Computed values

Formula  System  Functional  Remark  Initial-state oxygen 1s core-electron binding energy minus its mean value in the film without defects [eV]  Initial-state chemical shift of the O 1s XPS binding energy from the same atom's defect-free value [eV]
amorphous InGaZnO4 of low density (5.53 g/cm³)  O atom (of a hydroxyl; neighbours In at 2.19 Å (which has 6 O), In at 2.20 Å (6 O); H at 0.965 Å; 0.97 Å from the defect) at interstitial H (charge +1; as a hydroxyl; nearest metals In at 2.7 Å, In at 2.7 Å, Ga at 2.9 Å, In at 3.6 Å and Ga at 4.0 Å)  DFT (r2SCAN)  not checked against measurements; a learned potential made the glass; without the cell's charged background, about 0.2 eV higher per unit of positive charge; with the core hole its sign may differ  0.21  0.29